We ran rev-vdW-DF2 on the reaction AlHF* → AlF* + H* on Al-terminated Al3Ti(110) (remark: this method puts whole depositions too far uphill) and found that its reaction energy at infinite separation of the adsorbed species is 0.14 eV.
When the reaction CCHCHCHCC* → CCHCHCHC* + C* on Ru(0001) is calculated with RPBE//rev-vdW-DF2 (remark: not checked against measurements), the reaction energy at infinite separation of the adsorbed species is -0.70 eV.
When *CH$_{3}$CH(CH$_{3}$)NH → *CH$_{3}$CH(CH$_{3}$)N + *H on theta-CuAl$_{2}$(001) (Al-terminated) is calculated with r2SCAN+rVV10//rev-vdW-DF2 (remark: not checked against measurements), the reaction energy at infinite separation of the adsorbed species is -0.01 eV.
We ran r2SCAN+rVV10//rev-vdW-DF2 on the reaction WO(Cp)* → WO* + (Cp)* on W(110) (remark: this method puts whole depositions too far uphill) and found that its reaction energy at infinite separation of the adsorbed species is 0.35 eV.
We ran rev-vdW-DF2 on r2SCAN+rVV10 geometries on the reaction Si-C + H2 → Si-H + H-C of one molecule with one Si-C bond in SiOCN (amorphous, 11 at% H, model formula Si$_{40}$O$_{40}$N$_{18}$C$_{10}$H$_{14}$) (at one 1.98 Å Si–C linkage selected for a low-energy final state, target Si bonded to 3 O and 1 C, leaving C to 2 H and 2 Si, with Si–C–X angles of 101°, 102° and 140°) (remark: the same calculation in r2SCAN+rVV10 missed its lab check on reaction energies; the glass is a bond-switching model) and found that its net reaction energy E$_{rxn}$ (reference: molecule in vacuum and empty glass matrix, negative values favorable) is -1.68 eV.
We ran rev-vdW-DF2//r2SCAN+rVV10 on the reaction N-H* + AlCl3 → N-AlCl2* + HCl on amorphous Si$_{3}$N$_{4}$ surface with 4.3 NH$_{2}$ nm⁻² and 4.3 NH nm⁻² (1.16 nm² supercell) (remark: not checked against measurements; its edge-sharing tetrahedra may be unusually reactive; one patch of a glass that a learned potential made; the adsorbed by-product has given its proton to another atom; the slab has a lower form) and found that its reaction energy with the products still adsorbed, referenced to the separated reactants is -1.83 eV and its byproduct desorption energy, E$_{des}$ is 0.91 eV.
When the reaction Mo(NtBu)2(NMe2)2 → Mo(NtBu)(NMe2)2* + NtBu* (Mo(NtBu)2(NMe2)2 = bis(tert-butylimido)bis(dimethylamido)molybdenum) on clean Cu(111) surface (1.48 nm² supercell) is calculated with rev-vdW-DF2//r2SCAN+rVV10 (remark: not checked against measurements), the reaction energy with the products still adsorbed, referenced to the separated reactants is -1.36 eV.
When the reaction Ge-H* + SiMe3(NMe2) → Ge-SiMe3* + HNMe2 (SiMe3(NMe2) = (dimethylamino)trimethylsilane) on H-covered Si$_{0.5}$Ge$_{0.5}$(100)-(2×1) in which both atoms of every dimer carry one H each (1.22 nm² supercell) is calculated with rev-vdW-DF2//r2SCAN+rVV10 (remark: not checked against measurements; one random arrangement of the alloy), the reaction energy with the products still adsorbed, referenced to the separated reactants is -0.42 eV, the ΔE, separated reactants → separated products is -0.12 eV and the byproduct desorption energy, E$_{des}$ is 0.30 eV.
When H transfer from adsorbed cyclo[CH$_{2}$CH$_{2}$CH$_{2}$CHCHCH] to the Rh(211) surface to form adsorbed chd (chd: 1,3-cyclohexadiene) is calculated with optB88-vdW//rev-vdW-DF2 (remark: not checked against measurements), the reaction energy at infinite separation of the adsorbed species is -0.28 eV.
When HCOOH* → COOH* + H* on Mo(110) precovered with 2.7 CH$_{2}$CHCH$_{2}$/nm² (surface cell area 1.12 nm²) is calculated with r2SCAN+rVV10//rev-vdW-DF2 (remark: not checked against measurements), the reaction energy at infinite separation of the adsorbed species is -0.87 eV.
When the reaction Si-H + H2O → Si-OH + H2 of one molecule with one Si-H bond in hydrogenated amorphous silicon carbide (SiC:H) with 42% H (modelled as Si40C44H60) (at one 1.49 Å bond picked for a low transition state, with the attacked Si bonded to H at 1.49, C at 1.85, C at 1.93 and C at 1.97 Å, and the leaving H to 1 Si) is calculated with PBE0-D3(BJ) on r2SCAN+rVV10 geometries (remark: the same calculation in r2SCAN+rVV10 missed its lab check on reaction energies; the glass is a bond-switching model), the final-state energy relative to the free reactant molecule and pristine glass (by-product in the gas phase, negative if exoergic) is -0.81 eV.
We ran optB88-vdW//rev-vdW-DF2 on SiCl$_{2}$SiCl$_{3}$(ads) → SiCl$_{3}$(ads) + SiCl$_{2}$(ads) on hexagonal MoSi$_{2}$(10-11) (Si termination) (remark: not checked against measurements) and found that its reaction energy at infinite separation of the adsorbed species is -0.75 eV.
When AlCl3F(ads) → AlCl2F(ads) + Cl(ads) on Al-terminated Al3Ta(110) is calculated with RPBE//rev-vdW-DF2 (remark: this method puts whole depositions too far uphill), the reaction energy at infinite separation of the adsorbed species is -0.26 eV.
When the conversion of adsorbed NH$_{3}$ and adsorbed oxygen into adsorbed NH$_{2}$ and adsorbed OH on Al/Co-terminated CoAl(110) is calculated with RPBE//rev-vdW-DF2 (remark: not checked against measurements), the reaction energy at infinite separation of the adsorbed species is 0.39 eV.
We ran rev-vdW-DF2//r2SCAN+rVV10 on the reaction C5H7O2* + H2 → Hacac + H* at a full inhibitor layer of acetylacetone (enol) (bound by Hacac + OH* → C5H7O2* + H2O; 2.8 per nm²) on Cu$_{2}$O(100) slab with 5.6 bridge-bonded OH per nm² (native Cu oxide model) (1.43 nm² supercell) (remark: r2SCAN+rVV10 missed its lab check on layers' densities and losses) and found that its reaction energy with the products still adsorbed, referenced to the separated reactants is -0.13 eV, its ΔE, separated reactants → separated products is 0.35 eV and its byproduct desorption energy, E$_{des}$ is 0.48 eV.
When the reaction HfI4 → HfI3* + I* on bare Co(0001) (0.84 nm² cell) is calculated with RPBE//r2SCAN+rVV10 (remark: not checked against measurements), the ΔE$_{r}$ for forming the adsorbed products from the non-interacting reactants, with the surface annealed is -1.39 eV.
We ran HSE06-D3(BJ)//r2SCAN+rVV10 on the etch step F2(g) → F (on its neighbour Si and a further Si) + F (on the site's own Si), with the surface's Si-Si parted (the first reaction of F2 near the Si-Si back bond of (*Si)3SiH) on H-terminated Si(111) with one H per top-layer Si atom (1.15 nm² surface cell) (remark: not checked against measurements) and found that its energy change from the separated reactants to the product is -4.94 eV.
When the reaction CHCC* → CCC* + H* on Si-terminated NbSi2(10-12) is calculated with optB88-vdW//rev-vdW-DF2 (remark: not checked against measurements; the surface itself rearranges), the reaction energy at infinite separation of the adsorbed species is 0.19 eV.
When the reaction Si-N + H2O → Si-OH + H-N of one molecule with one Si-N bond in non-crystalline Si$_{4}$O$_{5}$N$_{2}$ (one representative 1.73 Å bond, attacked Si coordinated by 2 O and 2 N, leaving N by 3 Si at 131° and 131° to that bond) is calculated with r2SCAN+rVV10 (remark: this method missed its lab check on reaction energies; a learned potential made the glass; the attacked bond doesn't fully break), the net reaction energy E$_{rxn}$ (reference: molecule in vacuum and empty glass matrix, negative values favorable) is 0.20 eV.
When HCN* → CH* + N* on C49 TiSi$_{2}$(021) (Si-terminated, a < c < b setting) is calculated with rev-vdW-DF2 (remark: not checked against measurements), the reaction energy at infinite separation of the adsorbed species is -1.09 eV.
We ran RPBE//rev-vdW-DF2 on the splitting of surface-bound SiIN(C(CH$_{3}$)(NCH(CH$_{3}$)$_{2}$))(CH(CH$_{3}$)$_{2}$) into surface-bound SiI and N,N'-diisopropylacetamidinate fragments on the Si-terminated (111) face of NiSi$_{2}$ (iPr-amd: N,N'-diisopropylacetamidinate) (remark: not checked against measurements) and found that its reaction energy at infinite separation of the adsorbed species is -0.21 eV.
When the reaction [C4H9S]* + MoCl5 → Cl* + [C4H9S]MoCl4 at a full inhibitor layer of butanethiol (bound by BuSH → C4H9S* + ½ H2; 5.6 per nm²), less one molecule per cell, on bare TiN(100) slab (1.78 nm² supercell) is calculated with rev-vdW-DF2//r2SCAN+rVV10 (remark: not checked against measurements; other bonds change too; the reference layer relaxed to a lower form), the ΔE, separated reactants → separated products is -0.42 eV.
When the decomposition of surface-bound SiI$_{3}$CH$_{2}$CHCH$_{2}$ to surface-bound CH$_{2}$CHCH$_{2}$ and SiI$_{3}$ on silicon-terminated CoSi$_{2}$(111) is calculated with r2SCAN+rVV10//rev-vdW-DF2 (remark: not checked against measurements), the reaction energy at infinite separation of the adsorbed species is -1.05 eV.
When B–N bond scission in BN* to give B* and N* on Al-terminated γ-TiAl(110) is calculated with RPBE//rev-vdW-DF2 (remark: not checked against measurements), the reaction energy at infinite separation of the adsorbed species is -0.03 eV.
We ran optB88-vdW//rev-vdW-DF2 on the reaction Mo(NH)F* → Mo(NH)* + F* on Mo/N-terminated β-Mo2N(001) (remark: this method puts whole depositions too far uphill; the program warned about an electronic state) and found that its reaction energy at infinite separation of the adsorbed species is 1.07 eV.
We ran RPBE//rev-vdW-DF2 on the reaction SiF2CH3* → CH3* + SiF2* on Ru/Si-terminated CsCl-type RuSi(110) (remark: not checked against measurements) and found that its reaction energy at infinite separation of the adsorbed species is 0.68 eV.
When the reaction AlH(CH3)2F* → AlH(CH3)2* + F* on Al/Rh-terminated RhAl(110) is calculated with rev-vdW-DF2 (remark: this method puts whole depositions too far uphill; a pose with a barely broken bond is lower; a bond is so stretched that an adsorbate may be little more than its pieces), the reaction energy at infinite separation of the adsorbed species is 0.45 eV.
We ran optB88-vdW//rev-vdW-DF2 on the elementary step MoO$_{2}$I$_{2}$* + * → MoOI$_{2}$* + O* on Mo$_{5}$Si$_{3}$(110) with Si termination (remark: this method puts whole depositions too far uphill) and found that its reaction energy at infinite separation of the adsorbed species is -1.03 eV.
We ran RPBE//rev-vdW-DF2 on the reaction Co(Cp)* → Co* + (Cp)* on Co/Si-terminated CoSi(100) (remark: this method puts whole depositions too far uphill) and found that its reaction energy at infinite separation of the adsorbed species is 1.60 eV.
We ran rev-vdW-DF2//r2SCAN+rVV10 on the reaction benzaldehyde → C7H6O* (in which the surface's O-Si bond parts) on amorphous SiO$_{2}$ surface with an OH density of 4.1 nm⁻² (1.45 nm² supercell) (remark: not checked against measurements; one patch of a glass that a learned potential made; the slab has a lower form) and found that its reaction energy with the products still adsorbed, referenced to the separated reactants is -1.21 eV.
We ran r2SCAN+rVV10 on the reaction Al-O + H2 → Al-H + H-O of one molecule with one Al-O bond in non-crystalline Al$_{2}$O$_{3}$ (typical-bond average, N = 3) (remark: this method missed its lab check on reaction energies; a learned potential made the glass; the search is unsure in glasses with a metal; many such bonds gave no path; at some sites the attacked bond doesn't fully break) and found that its net reaction energy E$_{rxn}$ (reference: molecule in vacuum and empty glass matrix, negative values favorable) is 1.79 eV.
When SiCl$_{2}$F* → SiClF* + Cl* on the Si-terminated tetragonal WSi$_{2}$(112) surface is calculated with optB88-vdW//rev-vdW-DF2 (remark: not checked against measurements), the reaction energy at infinite separation of the adsorbed species is -0.25 eV.